DFT results

Task: estimate the ωB97X-D3(BJ) result for the gas-phase protolysis Ru(MeCp)2 + CH3OH → Ru(CH3O)(MeCp) + MeCpH (MeCpH: 1-methylcyclopentadiene).
Answer: Ru–C bond distance (reacting bond, first reactant) 2.16 Å, Ru–C Mayer bond order in the first reactant (reacting bond) 2.42, Hirshfeld charge of Ru in the first reactant 0.30 e, d(H–O) of the reacting bond in the second reactant 0.96 Å and Mayer's bond order for the reacting hydrogen-oxygen bond in the second-listed reactant 0.98

Task: estimate the ωB97X-D3(BJ) result for the transition state of the gas-phase reaction Ru(cyclo[CHCHCHCHN])(EtCp) + SiH(OSiH3)3 → RuH(cyclo[CHCHCHCHN]) + Si(OSiH3)3(cyclo[C(CH2CH3)CHCHCHCH]) (singlet path, step 2 of 2; second reactant: a molecular model of a hydride; surface modeled: silica).
Answer: d(Ru–C) for the bond broken by the reaction 2.13 Å, ruthenium-carbon bond order from Mayer analysis for the bond that the reaction breaks 1.68, d(Si–H) for the bond broken by the reaction 1.71 Å, silicon-hydrogen bond order from Mayer analysis for the bond that the reaction breaks 0.39, ruthenium–hydrogen distance for the bond that the reaction forms 1.64 Å and Mayer bond order (MBO) of the Ru–H bond created during the reaction 0.53